Computed values

Compound & Space group & System & Theory & Result \\
\hline
Cd4S2SeTe & P3m1 & P3m1 order with 10% unlike pairs & MACE-MPA-0 (machine-learned potential) & energy relative to the P3m1 ordering with 40% unlike pairs -2.363 meV atom⁻¹ \\
MgPbO3 & Pnma & at 5 GPa & PBEsol & enthalpy difference with respect to the R3c structure 106.5 meV atom⁻¹ \\
AuCu2 & Fd-3m & on the lattice of MgCu2 & PBEsol & lowest q = 0 optical phonon frequency ν_opt (minus sign if imaginary) 49.68 cm^-1 \\
HfNb3Si3Ge & Pm & - & WC & N(E) within ~0.2 eV of EF 0.575 states/eV per atom \\